transition state of the gas-phase ligand exchange TaCp(CO)4 + AlCl3 → TaCl(CO)4 + AlCpCl2, singlet channel, step 1 out of 2
functional: ωB97X-D3(BJ)
aluminum–carbon distance for the bond that the reaction forms: 2.08 Å
Mayer bond order (MBO) of the Al–C bond created during the reaction: 0.64

monoclinic ZrO2 in P21/c, Si on Zr's site next to interstitial O, charge +1, spin 1/2, about C1 symmetry, nucleus: O with 4 Zr at 2.13 to 2.27 Å, 3.62 Å from the atom with the most spin
functional: r2SCAN on HSE06 geometries
nuclear quadrupole coupling constant of ¹⁷O: -0.81 MHz
Voronoi atomic spin population ρ: 0.021 electrons

bare In0.5Ga0.5As(110), Cl atom (bonded to Ga of the surface) of reacted Si2Cl6 (split into Cl5Si2 (on As) and Cl (on Ga)), coverage 0.69 per nm²
functional: PBEsol ΔSCF on r2SCAN+rVV10 geometries
remark: not checked against measurements; the alloy is an ordered stand-in; other products may be lower
ΔBE(Cl 2p3/2) vs. Cl bonded to Si in Si2Cl6(g): -3.60 eV

Pd2Si in P-62m, Bi on Pd's site, the lowest of the inequivalent sites
functional: optB86b-vdW on r2SCAN geometries
remark: not checked against measurements
heat of solution of bismuth (references: bulk Bi and bulk Pd): 2.37 eV

reaction cyclo[CCHCHCHCH]* → CHCHCHCHC* on Si/Ti-terminated C54-TiSi2(131) (axes a < b < c)
functional: rev-vdW-DF2
remark: this method missed its lab check
forward barrier Ea,fwd, referenced to the adsorbed reactant: 1.73 eV

reactant complex of the gas-phase protolysis WH(CH3O)Cp2 + CH3OH → W(CH3O)2Cp2 + H2, singlet state
functional: ωB97X-D3(BJ)
distance between the W and H atoms whose bond is broken in the reaction: 1.69 Å
Mayer bond order of the W–H bond broken in the reaction: 0.88
distance between the H and O atoms whose bond is broken in the reaction: 0.99 Å
Mayer bond order of the H–O bond broken in the reaction: 0.92
tungsten–oxygen distance for the bond that the reaction forms: 3.89 Å
Mayer bond order (MBO) of the W–O bond created during the reaction: 0.04

acac adsorbed on Al-terminated NiAl(100), acac: acetylacetonate
functional: rev-vdW-DF2
remark: this method missed its lab check
ΔEf (vs. CH4(g), H2O(g), H2(g)): 1.73 eV

C2H2* → CHC* + H* on Al-precovered Al/Ir-terminated IrAl(110) (15.6 Al/nm²), cell cross-section 1.02 nm^2
functional: rev-vdW-DF2
remark: this method missed its lab check on clean surfaces' barriers
forward barrier Ea,fwd, referenced to the adsorbed reactant: 1.75 eV
reverse activation energy relative to the separately adsorbed products: 0.86 eV
transition-state energy referenced to the vapour-phase reactant: -0.40 eV
ΔΔE_TS (covered − clean, each vs. gas phase): 0.68 eV

V_O near the Si4O5N2/Si(001) interface, 1.3 Å into the Si from interface 2, total charge +1, reaction: Si-H-Si → Si-Si + H on a nearby anion
functional: r²SCAN
remark: one path at one site in one model; the products have a lower arrangement; only H's modes are counted; not checked against measurements
ΔZPE of the forward barrier for H: -0.079 eV
change in forward barrier height due to zero-point energy, deuterated: -0.056 eV
zero-point energy correction to the reverse barrier for hydrogen: -0.138 eV
change in reverse barrier height due to zero-point energy, D case: -0.097 eV
ZPE correction to the reaction energy (H): 0.059 eV
ZPE correction to the reaction energy (D): 0.042 eV

the reaction CH4* → CH3* + H* on Si/Ti-terminated Ti5Si3(0001)
functional: harmonic transition-state theory on r2SCAN+rVV10//rev-vdW-DF2
remark: the same calculation in rev-vdW-DF2 missed its lab check on barriers; run without spin, with rev-vdW-DF2's change with spin added; the program warned about an electronic state
log10 k_fwd (s⁻¹) at 200 °C: 7.9
log10 k_fwd (s⁻¹) at 300 °C: 8.5
log10 k_fwd (s⁻¹) at 400 °C: 8.9
log10 of the reverse rate constant in s⁻¹ at 300 °C, per site at unit coverages: -7.6
log10 of the reactive sticking probability at 300 °C: -3.2

aniline adsorbed on fluorinated bixbyite Y2O3(111), with 9.3 F per nm², molecular adsorption, coverage 0.52 nm⁻²
functional: r2SCAN+rVV10
remark: one of several forms of this termination
net atoms-in-molecules (Bader) charge on the adsorbate: 0.08 e
vacuum energy level shift on adsorption: -0.40 eV

gaseous AlH2Et, name: ethyldihydridoaluminium
functional: G0W0@ωB97X-D3(BJ)//ωB97X-D3(BJ)
ionization energy of occupied level 1, counted from the highest, degenerate levels grouped: 10.2 eV

bare GaAs(110), F atom (in FN; bonded to N) of reacted NF3 (split into FN (on As and Ga) and 2 × F (on Ga)), coverage 0.74 per nm²
functional: HSE06 ΔSCF on r2SCAN+rVV10 geometries
remark: its lab check passed, but had no case like this; other products may be lower; less sure, as electrons probably drifted into a level that the hole pulls down
F 1s core ionization energy (relative to the vacuum level of the surface with no adsorbate, calibrated using one experimental peak): 690.03 eV

amorphous phase of InGaZnO4 (3 K/ps quench), Ga atom (bonded to 5 O; 3.37 Å from the defect) at an O vacancy with one H 2.2 Å away (charge -1; as H on metal; the missing O was bonded to 1 In, 1 Ga and 2 Zn; the metals nearest to the vacant site are Ga at 1.7 Å, Zn at 1.8 Å, Zn at 2.3 Å, In at 2.4 Å and Zn at 2.9 Å)
functional: HSE06 on r2SCAN geometries
remark: such values missed their lab check; a learned potential made the glass; metals trap two of the electrons, and in HSE06 such forms are almost never as stable as charge +1
⁷¹Ga NMR quadrupolar coupling parameter C_Q: -5.4 MHz

unsupported ultrathin film of alpha-phase Al2O3 (corundum, R-3c) consisting of 7 cation layers parallel to (0001), 1 gallium in place of aluminum per 78 Å² cell, outermost cation layer, clean surfaces, 2×2, Miller indices from a 4.8×4.8×13.0 Å cell
functional: one-shot HSE06 on r2SCAN+rVV10 orbitals and geometries
remark: not checked against measurements
solution energy (taking up β-Ga2O3 and giving off corundum): -0.382 eV per Ga

In-Ga-O in the amorphous phase (In:Ga at. ratio 1:2), O atom (bonded to 1 In and 2 Ga at 1.85 to 2.10 Å) (the higher in coupling of 2 such), defect-free quenched configuration #8
functional: LAK on r2SCAN geometries
remark: such values missed their lab check; a learned potential made the glass
C_Q (e²qQ/h) of ¹⁷O: 4.77 MHz

Cl at the hcp Ru Σ7(0001) twist boundary, substitutional solute on the Ru site, 2.26 atoms nm⁻²
functional: LAK + Landauer transport
remark: the same calculation in r2SCAN missed its lab check on pure metals' clean boundaries; the solute changed the boundary's structure; may not be converged
excess specific resistance relative to the clean boundary: 0.034 fΩ m²
specific resistance: 0.667 fΩ m²
R̄: 53.0 %
ballistic Landauer conductance per unit area: 0.7955 ×10¹⁵ S/m²

amorphous In-Ga-Zn-O (In:Ga:Zn = 3:2:1), O atom (bonded to 2 In and 1 Ga; 3.35 Å from the defect) at an O vacancy (charge +2; the missing O was bonded to 1 In, 2 Ga and 1 Zn; nearest metals In at 2.3 Å, Zn at 2.4 Å, Ga at 2.6 Å, Ga at 2.7 Å and Ga at 3.1 Å)
functional: HSE06 on r2SCAN geometries
remark: such values missed their lab check; a learned potential made the glass
C_Q (e²qQ/h) of ¹⁷O: -3.47 MHz

bare (111)-oriented palladium surface, C atom (bonded to 2 H, O and C) of intact adsorbed EtOH, adsorption density 0.95 nm⁻²
functional: RPBE ΔSCF on r2SCAN+rVV10 geometries
binding energy of the C 1s photoemission line (zero at the Fermi level, calibrated using one measured line): 285.88 eV

heavily indium-doped 3C-SiC (F-43m, doping concentration 3.0×10²¹ cm⁻³, 6.25% C-site substitution), periodically doped with neutral impurities, r2SCAN cell parameters from before doping, excluding SOC
functional: r²SCAN
remark: not checked against measurements; the valence band edge is ill-defined
calculated first moment of the lowest majority-spin in-gap impurity band above the VBM: 1.06 eV
calculated bottom of the lowest majority-spin impurity band in the gap, above the valence band edge: 0.85 eV
calculated majority-spin lowest impurity band in the gap, top above the valence band maximum: 1.56 eV
occupancy f of the lowest majority-spin impurity band (IB) in the gap: 100 %
In-projected weight of the lowest spin-majority gap impurity band: 31 %
weight on atoms neighboring In of the lowest majority-spin impurity band in the band gap: 26 %

gallium nitride, substitutional Mn on the Ga site neighboring substitutional Sn on the Ga site, charge +1, spin 2, about C1 symmetry, nucleus: Ga with 4 N at 1.94 to 1.96 Å, 3.16 Å from the atom with the most spin
functional: PBEsol on HSE06 geometries
remark: the isotropic part lacks core polarization
isotropic hyperfine parameter a(⁶⁹Ga): 20.5 MHz
axial hyperfine coupling constant b of ⁶⁹Ga (with A∥ = a + 2b): 1.43 MHz

gaseous CoCp(CO)(CNMe), name: carbonyl(cyclopentadienyl)(methyl isocyanide)cobalt
functional: binary-encounter-Bethe (BEB) theory on Hartree-Fock orbitals with an ωB97M-V threshold
remark: not checked against measurements; its ionization threshold is unsure
peak electron-impact TICS: 22.3 Å²
energy of the electron-impact ionisation cross-section maximum: 86 eV

aluminum arsenide in F-43m, No. 216, substitutional O on the As site at the Al-core 30° Shockley partial, Burgers vector 1/6⟨112⟩, line along ⟨110⟩, glide plane (111), core structure: glide set, with its core atoms paired along the line, one defect per 16.1 Å of line
functional: r²SCAN
remark: this method missed its lab check in Si; includes the potential of a charged line, which depends on the cell
segregation energy to the dislocation for charge state +1, sign chosen so that positive means attraction: 1.11 eV
segregation energy to the dislocation for charge state -1, sign chosen so that positive means attraction: 1.05 eV

molybdenite (molybdenum disulfide) in P63/mmc, No. 194, substitutional N on the S site neighboring substitutional Re on the Mo site, 2H polytype, at the measured lattice, charge 0, Cs symmetry, local vibrational mode: the highest of 4
functional: RPBE
ω_harm: 569 cm^-1

h-boron nitride, substitutional C on the N site neighboring substitutional Si on the B site, at the measured lattice, charge +1, spin 1/2, about Cs symmetry, nucleus: N with 3 B at 1.43 to 1.46 Å, 2.47 Å from the atom with the most spin, mean of 2 alike
functional: r2SCAN on HSE06 geometries
quadrupolar coupling constant CQ for nitrogen-14: -0.55 MHz
Voronoi atomic spin population ρ: 0.037 electrons

ordered Ga0.25Al0.75P in P-43m, No. 215, substitutional Mn on the Al site, ordered structure, atoms exchanged with the bulk elements
functional: r2SCAN with HSE06 band edges
remark: not checked against measurements
energy of defect formation with the Fermi level at the gap centre: 1.21 eV
preferred defect charge q with the electron chemical potential at mid-gap: -1 e

single Sn atom adsorbed on clean InAs(110)
functional: transition-state theory on r2SCAN+rVV10
remark: this method missed its lab check on barriers; the adatom is metastable, as it's lower once it enters or rearranges the surface
jump rate per path in the next-easiest direction after the easiest at 25 °C: 0.0016 s⁻¹
jump rate per path in the next-easiest direction after the easiest at 100 °C: 1.7 s⁻¹
jump rate per path in the next-easiest direction after the easiest at 250 °C: 4500 s⁻¹
jump rate per path in the next-easiest direction after the easiest at 400 °C: 360000 s⁻¹

gas-phase dissociation WCl5(NHtBu) → WCl5 + NHtBu
functional: PBE0-D3(BJ)//ωB97X-D3(BJ)
remark: not checked against measurements
bond dissociation energy at 0 K: 2.16 eV

In2O3 in the amorphous phase, O atom (bonded to 4 In; 2.76 Å from the defect) at an O vacancy holding one H (charge +1; as H on metal; the missing O was bonded to 4 In; nearest metals In at 2.0 Å, In at 2.3 Å, In at 2.4 Å, In at 2.8 Å and In at 4.0 Å)
functional: r²SCAN
remark: not checked against measurements; a learned potential made the glass; without the cell's charged background, about 0.2 eV higher per unit of positive charge; with the core hole its sign may differ
initial-state O 1s core-level binding energy shift relative to the O average in the defect-free film: 0.79 eV
initial-state O 1s core-level binding energy shift relative to the same atom in the defect-free structure: 0.33 eV

SiCH3 adsorbed on Si-terminated IrSi(011) (axes b < a < c) precovered with 12.7 Si per nm², 1.57 nm² cell
functional: rev-vdW-DF2
remark: the surface itself rearranges
net QTAIM charge on the adsorbate: 0.12 e
work function shift upon adsorption: -0.32 eV
highest adsorbate normal-mode frequency (harmonic approximation): 3014 cm^-1

gaseous PN, name: phosphorus mononitride
functional: binary-encounter-Bethe (BEB) theory on G0W0 levels//ωB97X-D3(BJ)
remark: this method missed its lab check
peak electron-impact TICS: 4.99 Å²

α-cristobalite SiO2(101) with 4.9 single silanols per nm², reaction O-Ni(dmamp)* + H2O → O-Ni(OH)* + Hdmamp (co-reactant's ligand exchange; following O-H* + Ni(dmamp)2 → O-Ni(dmamp)* + Hdmamp; the grafted Ni is bonded to one O and one OH of the surface; dmamp = 1-dimethylamino-2-methyl-2-propoxo), 1.63 nm² cell
functional: transition-state theory on ωB97M-V//r2SCAN+rVV10
remark: r2SCAN+rVV10 missed its lab check on barriers; a lower path may exist; a spin crossing wasn't calculated; its electronic state is in doubt; the products lie above the transition state; the reference surface isn't in its lowest form; the reference surface relaxed to a lower form
log₁₀ of the rate of crossing the barrier from the gas, per free site, in s⁻¹, at p = 1 Torr and T = 100 °C: -0.1
log₁₀ of the rate of crossing the barrier from the gas, per free site, in s⁻¹, at p = 1 Torr and T = 200 °C: 0.3
log₁₀ of the rate of crossing the barrier from the gas, per free site, in s⁻¹, at p = 1 Torr and T = 300 °C: 0.5
log₁₀ of the rate of crossing the barrier from the gas, per free site, in s⁻¹, at p = 1 Torr and T = 400 °C: 0.7